monoclinic As2CsO8Ta in C2/m, No. 12 by r²SCAN -> principal component of the electric field gradient at the cesium site 4.67 ×10²¹ V/m², Cs-site field-gradient asymmetry parameter 0.95, abs(CQ) for Cs 0.387 MHz, position of the highest-frequency peak in the cesium NQR spectrum 0.075 MHz, principal component of the electric field gradient at the tantalum site 7.03 ×10²¹ V/m², Ta-site field-gradient asymmetry parameter 0.67
cubic BaFeH6Na in F-43m, No. 216 by r²SCAN -> 300 K effective density of valence-band states NV 2.8e+21 cm^-3, separation of the two highest valence bands in the VBM spin channel 0.00 eV, energy spacing ΔE between the α- and β-spin valence-band tops 0.69 eV
orthorhombic AlScV in Imma, No. 74 by r²SCAN -> E_f -0.34 eV per atom
rhombohedral O15Sr5Ti4Zr in R-3m, No. 166 by r²SCAN -> conduction-band effective mass 0.79 m_e